Calculated properties

orthorhombic Sc5As4Se (#71) / DFT (r2SCAN) / bulk modulus: 91 GPa
hexagonal Ti3Rh2Au3 (#189) / DFT (r2SCAN) / wavelength at the reflectance minimum: 420 nm / reflectance at the local minimum of the reflection spectrum: 49 %